Calculated properties

Calculations on C at an interstitial site in the Σ3(111)[1-10] symmetric tilt grain boundary of bcc Mo (boundary area 0.17 nm² per carbon atom, laterally clamped tension normal to the boundary at 0 K, bicrystal with 30 sites, least width 4.5 Å, boundary spacing 14 Å, clean bicrystal length as gauge length, tension counted positive) with r²SCAN (remark: not fully relaxed; a rearranged structure's, as it has already given way in part) yield a normal stress (at 26.25% strain) of 26.5 GPa and a normal stress (at 27% strain) of 25.2 GPa.

With rev-vdW-DF2, we obtain for the band of the C-H stretch of CH3 bonded to N (the highest in wavenumber of 3 such; one mode per cell) at the reacting site after the step Hf(NEtMe)4 → Hf(NEtMe)3* + NEtMe* on pristine β-Si3N4(0001) (1.5 nm² per periodic cell) (remark: not checked against measurements; the product may have lower forms) an infrared intensity (per cell, field normal to the surface) of 0.3 km/mol.

With optB88-vdW//r2SCAN+rVV10, we obtain for the reaction Si-H* + Ru(C6H6)(chd) → Si-Ru(chd)(C6H6·H)* (Ru(C6H6)(chd) = (benzene)(1,3-cyclohexadiene)ruthenium) on H-passivated Si(100)-2×1 with each dimer atom bonded to one H (in-plane cell area 1.18 nm²) (remark: not checked against measurements) a reaction energy (from the separated reactants to the adsorbed products) of -0.71 eV.

Calculations on Mo migration by the interstitial mechanism in monoclinic HfO2 [P21/c] (path: the lowest for long-range travel along one line, charge +2) with r²SCAN (remark: a rival form or path lies close; the supercell may bias an open shell's anisotropy; not checked against measurements) yield a lowest principal value of the saddle's elastic dipole less the ground state's orientation average (positive if it expands the crystal) of -1.9 eV, a middle principal value of the saddle's elastic dipole less the ground state's orientation average (positive if it expands the crystal) of 10.5 eV and a highest principal value of the saddle's elastic dipole less the ground state's orientation average (positive if it expands the crystal) of 33.1 eV.

With RPBE//rev-vdW-DF2, we obtain for the reaction Si2H6* + Cl* → SiH3SiH2* + HCl* on Si-terminated tetragonal WSi2(112) (remark: not checked against measurements) a reaction energy (each species adsorbed separately) of 0.57 eV.

With r²SCAN, we obtain for the complex formed by an oxygen-site vacancy and a hydrogen interstitial defect in beta-gallium oxide [#12] (O sublattice position coordinated by 3 Ga atoms, mean separation 1.91 Å, total spin magnetization 0 μB (charge state +3), 1 μB (charge state +2), metastable state of the +3 defect) (remark: it has rearranged away from the named sites; one charge is never the lowest (negative U); the pair isn't bound at some charges; one vibration describes it poorly; such values missed their lab check) a Huang Rhys factor (charge +3, from the geometry of charge +2) of 59, an effective phonon energy (charge +3, along the +3/+2 configuration coordinate) of 24 meV and an effective phonon energy (charge +2, along the +3/+2 configuration coordinate) of 28 meV.

With r2SCAN+rVV10//rev-vdW-DF2, we obtain for the splitting of CHCHCHC* into CHCHC* and CH* on the (010) face of NiSi terminated by nickel and silicon (b the shortest axis, c the longest) (remark: the same calculation in rev-vdW-DF2 missed its lab check; the surface itself rearranges) an activation barrier from the adsorbed reactant of 1.88 eV.

With r2SCAN + Boltzmann transport with a constant mean free path, we obtain for Ta5N6 [P63/mcm] (r2SCAN structure) (remark: this method missed its lab check; a component's sign depends on the scattering that is assumed) an ordinary weak-field Hall coefficient at 295 K (negative if electron-like) (field along a) of -7.23 ×10⁻¹⁰ m³/C, an ordinary weak-field Hall coefficient at 295 K (negative if electron-like) (field along c) of 2.41 ×10⁻¹⁰ m³/C and an ordinary weak-field Hall coefficient at 295 K (negative if electron-like) (averaged over directions) of -4.01 ×10⁻¹⁰ m³/C.

With r2SCAN with HSE06 band edges, we obtain for nitrogen on the arsenic site in CuAu-ordered Ga0.5Al0.5As (chemically ordered alloy) an only stable charge of 0.00 e.

With LAK on r2SCAN geometries, we obtain for an O atom (bonded to 3 In; 3.43 Å from the defect) at interstitial H (charge -1; as a hydroxyl; nearest metals Ga at 2.5 Å, In at 2.7 Å, In at 2.9 Å, In at 2.9 Å and Zn at 3.0 Å) in InGaZnO4 with an amorphous structure (remark: such values missed their lab check; a learned potential made the glass; it may ionize in a larger cell; metals trap two of the electrons, and in HSE06 such forms are almost never as stable as charge +1; includes a lasting rearrangement of the glass) a quadrupole coupling C_Q of ¹⁷O of 4.35 MHz.

With ωB97X-D3(BJ), we obtain for gaseous RuCl2(CO)2⁻ (doublet, anion of: dicarbonyldichlororuthenium) a Ru-Cl distance (center to ligand) of 2.401 Å, a Ru-C distance (center to ligand) of 1.847 Å, a C-Ru-C angle of 92 degrees, a smallest C-Ru-Cl angle of 88 degrees, a largest C-Ru-Cl angle of 180 degrees and a Cl-Ru-Cl angle of 91 degrees.

Calculations on an In atom (bonded to 5 O; 3.97 Å from the defect) at an O vacancy (charge 0; the missing O was bonded to 3 In; nearest metals In at 1.7 Å, In at 1.8 Å, In at 2.8 Å, In at 3.3 Å and In at 3.7 Å) in amorphous oxide of In and Zn in the atomic ratio 2:1 with r²SCAN (remark: not checked against measurements; a learned potential made the glass; with the core hole its sign may differ) yield an initial-state In 1s binding-energy shift (relative to its element's mean in the defect-free film) of 0.02 eV and an initial-state In 1s binding-energy shift (relative to the same atom without the defect) of 0.01 eV.

Calculations on a full inhibitor layer of chlorotrimethylsilane (bound by SiMe3Cl → SiC3H9* + Cl*) on bare (110) face of tungsten (inhibitor coverage 2.0 nm⁻² (molecules), 1.48 nm² cell) with RPBE//r2SCAN+rVV10 (remark: r2SCAN+rVV10 missed its lab check on layers' densities and losses; its electronic state is in doubt) yield a mean reaction energy per molecule of -0.34 eV and a reaction energy of putting back the most weakly held molecule of -0.01 eV.

Calculations on the gas-phase dissociation BH3(thf) → BH2(thf) + H (thf: tetrahydrofuran) with PBE0-D3(BJ)//ωB97X-D3(BJ) (remark: not checked against measurements) yield a bond dissociation energy at 0 K of 4.13 eV.

Calculations on the reaction O-H* + Hf(NMe2)4 → O-Hf(NMe2)3* + HNMe2 (Hf(NMe2)4 = tetrakis(dimethylamido)hafnium) at a full inhibitor layer of dichlorodimethylsilane (bound by SiMe2Cl2 + H* → SiC2H6Cl* + HCl; 2.8 per nm²) on a-SiO2 slab with 4.1 surface OH per nm² (1.45 nm² supercell, gas pressure 10 Pa) with transition-state theory on HSE06-D3(BJ)//r2SCAN+rVV10 (remark: not checked against measurements; from a constrained structure, not a true saddle; one patch of a glass that a learned potential made; the slab has a lower form; with estimated vibrations) yield a Arrhenius activation energy of the reaction from the adsorbed state (250 °C) of 0.27 eV, a log10 of the rate constant of the reaction from the adsorbed state in s⁻¹ (250 °C) of 7.3, a log10 of the reverse rate constant in s⁻¹ (250 °C) of 6.0 and a log10 of the reaction probability per collision (250 °C) of -5.7.

Calculations on the gas-phase dissociative ionization e⁻ + GeMe2(SiH3) → GeMe2⁺ + SiH3 + 2 e⁻ with CCSD(T)//ωB97X-D3(BJ) (remark: not checked against measurements) yield a thermochemical threshold energy at 0 K of 9.87 eV.

Calculations on SrAg2Ge2 [#139] with RPBE + Boltzmann transport (remark: the same calculation in r2SCAN missed its lab check) yield a phonon-limited resistivity at 295 K (along a) of 20.3 μΩ cm, a phonon-limited resistivity at 295 K (along c) of 9.47 μΩ cm and a phonon-limited resistivity at 295 K (averaged over directions) of 14.7 μΩ cm.

Calculations on an ordinary bond between two Si atoms near the SiO2/Si(110) boundary in model 2 (1.9 Å into the Si from interface 2, at a site bonded to 1 O + 3 Si, Fermi level at the VBM of Si) with HISS (remark: one site in one model; not checked against measurements) yield a formation energy from the neutral site as built (charge 0) of 0.00 eV.

Calculations on SiClF2 adsorbate on NbSi2(10-12), Si-terminated with rev-vdW-DF2 (remark: this method missed its lab check) yield a formation energy (against HF(g), SiH4(g), HCl(g) and H2(g)) of -4.07 eV.

Calculations on TiCpCl2 adsorbed on Si/Ti-terminated C54-TiSi2(131) (axes a < b < c) with rev-vdW-DF2 yield a net Bader charge on the adsorbate of -0.19 e, a work function change on adsorption (one adsorbate per 1.11 nm²) of -0.26 eV and a highest harmonic wavenumber of the adsorbate of 3159 cm-1.

Calculations on the reaction Ru(chd)(CO)2* → Ru(CO)2* + chd* on Ru(10-15) (chd: 1,3-cyclohexadiene) with harmonic transition-state theory on rev-vdW-DF2 (remark: this method missed its lab check on barriers; the barrier may be far too high, as the path may not begin at the reactant's lowest pose) yield a log10 of the forward rate constant in s⁻¹ (200 °C) of 5.7, a log10 of the forward rate constant in s⁻¹ (300 °C) of 7.1, a log10 of the forward rate constant in s⁻¹ (400 °C) of 8.2 and a log10 of the backward rate constant in s⁻¹ (300 °C, per site at unit coverages) of 3.9.

Calculations on the isolated neutral V–Ag diatomic system (energetically most favorable electronic state identified) with scalar-relativistic r2SCAN yield an energy of the next electron configuration found above the lowest (1.5 Å apart) of 0.33 eV, an energy of the next electron configuration found above the lowest (1.6 Å apart) of 0.22 eV, an energy of the next electron configuration found above the lowest (1.8 Å apart) of 0.07 eV, an energy of the next electron configuration found above the lowest (2 Å apart) of 0.05 eV, an energy of the next electron configuration found above the lowest (2.2 Å apart) of 0.10 eV and an energy of the next electron configuration found above the lowest (2.4 Å apart) of 0.11 eV.

With vdW-DF2, we obtain for H2O adsorbed on bare Cu(111) (coverage 1.14 per nm², intact) (remark: the same calculation in r2SCAN+rVV10 missed its lab check) an adsorption energy (negative if bound) of -0.22 eV.

With ωB97M-V//ωB97X-D3(BJ), we obtain for gaseous SiMe2(OiPr) (name: isopropoxodimethylsilicon) a Si 3p share of the extra electron's orbital in the relaxed anion of 53 %, a Si 3s share of the extra electron's orbital in the relaxed anion of 21 %, a H 1s share of the extra electron's orbital in the relaxed anion of 7 %, a C 2p share of the extra electron's orbital in the relaxed anion of 6 %, a O 2p share of the extra electron's orbital in the relaxed anion of 6 % and a share of the extra electron's orbital in the relaxed anion that lies outside the free atoms' occupied shells of 5 %.